DFT results

| formula | space group | theory | remark | result |
|---|---|---|---|---|
| La$_{3}$MgC$_{4}$ | #12 | r2SCAN | - | single-crystal elastic constant C46 -1.1 GPa |
| Sr$_{6}$MgIn$_{5}$ | #71 | r2SCAN | - | single-crystal elastic constant C13 -0.9 GPa |
| BaMg$_{4}$Zn$_{4}$ | #137 | r2SCAN | - | single-crystal elastic constant C44 3.3 GPa |
| Pd$_{6}$In$_{2}$B | #123 | r2SCAN | - | single-crystal elastic constant C44 45.4 GPa; single-crystal elastic constant C66 13.2 GPa |
| Mn$_{5}$Ga$_{2}$Al | #139 | r2SCAN | - | single-crystal elastic constant C12 21.5 GPa |
| Fe$_{3}$(AsO$_{4}$)$_{2}$(O$_{2}$)$_{4}$ | #2 | r²SCAN+U | - | single-crystal elastic constant C24 2.5 GPa; single-crystal elastic constant C25 12.0 GPa; single-crystal elastic constant C26 6.3 GPa; single-crystal elastic constant C34 7.2 GPa; single-crystal elastic constant C35 22.7 GPa; single-crystal elastic constant C36 0.3 GPa |
| Mg2Co2Ge | P4/mbm | r2SCAN | - | single-crystal elastic constant C66 29.2 GPa |
| Ca$_{2}$In$_{9}$Ga | #123 | r2SCAN | - | single-crystal elastic constant C44 4.9 GPa |
| TiTaNb | #156 | r2SCAN | - | single-crystal elastic constant C14 6.1 GPa |
| La$_{2}$CuZnO$_{6}$ | #148 | r2SCAN | - | single-crystal elastic constant C15 5.9 GPa |
| Ca$_{3}$Ni$_{4}$Sn$_{4}$ | #217 | r2SCAN | - | single-crystal elastic constant C44 39.6 GPa |
| AgNi$_{2}$IrO$_{6}$ | #146 | r²SCAN+U | elastically unstable | single-crystal elastic constant C44 -8.1 GPa; single-crystal elastic constant C14 40.7 GPa |